First-principles data

Q: What does rev-vdW-DF2 give for the sublimation 1/2 Cu2(C7H12N3)2(s) → CuC7H12N3(g) (C7H12N3 has SMILES C1CN=C2[N-]CCCN2C1) (P21/c molecular crystal with 2 formula units in the primitive unit cell) (remark: this method missed its lab check on differences between like compounds)?
A: The change in zero-point energy on sublimation is -6.3 kJ/mol.